With hybrid DFT (HSE06), we obtain for tetragonal Sr2HfSe4 (I4/mmm) (lattice parameters set to Ba2HfSe4 values) a calculated direct gap E_g,dir of 1.424 eV. Calculations on Mg2CdZnS4 (R3m) with evGW0@r2SCAN yield a calculated direct gap E_g,dir of 2.656 eV. With hybrid DFT (HSE06), we obtain for orthorhombic Cs2KNaOI2 (Immm) (+2.4% (001) biaxial strain) a calculated direct gap E_g,dir of 2.663 eV. Calculations on rhombohedral RbLaIn2Cl6 (R3) ((10-10) in-plane biaxial strain of +1.6%, no out-of-plane cell relaxation) with hybrid DFT (HSE06) yield a calculated direct gap E_g,dir of 4.630 eV. Calculations on tetragonal CsRbBr2F2 (I4mm) (under an applied pressure of 3 GPa) with B3LYP+SOC yield a calculated direct gap E_g,dir of 3.868 eV. With BLYP, we obtain for tetragonal Ba4CaTe5 (I4/mmm) a calculated direct gap E_g,dir of 1.677 eV. With DSH, we obtain for hexagonal NaLuO2 (P63/mmc) (under an applied pressure of 4 GPa) a calculated direct gap E_g,dir of 7.390 eV. With B3PW91, we obtain for rhombohedral Zn2GaAl3O8 (R-3m) (+2.4% (0001) biaxial strain) a calculated direct gap E_g,dir of 5.397 eV. With DFT (PBEsol), we obtain for tetragonal CsCaAs (P4/nmm) a calculated direct gap E_g,dir of 1.706 eV. With hybrid DFT (HSE06), we obtain for orthorhombic Na2ZnSiS2Se2 (Fmm2) a calculated direct gap E_g,dir of 2.580 eV. Calculations on orthorhombic GePtS2Se2 (Imm2) (lattice parameters set to SnPtS2Se2 values) with hybrid DFT (HSE06) yield a calculated direct gap E_g,dir of 1.114 eV. With MS0, we obtain for trigonal LiCu3SSe (P3m1) a calculated direct gap E_g,dir of 1.054 eV.